When the neutral point defect V_Ti (site 2 of 4) in In2Ti9Zn [P4/mmm] (pure-element reservoirs, 24-atom supercell) is calculated with HSE06 (remark: doubtful: it includes the strain energy of another functional's geometry), the defect formation energy is 1.9 eV.
We ran HSE06 on the (0001) CuPd3 surface [P63/mmc] (slab thickness = 8.9 Å) and found that its vacuum work function is 5.1 eV.
When the neutral point defect Ga_i in ordered GaAs0.125Sb0.875 [Amm2] (pure-element reservoirs, 32-atom supercell) is calculated with r2SCAN (remark: doubtful), the defect formation energy is 2.1 eV.
We ran r2SCAN on the point defect Fe_Mo in ordered V3W0.5Mo0.5 [Amm2] (on 1 of 4 sublattice sites) and found that its energy of substitution is 0.3 eV.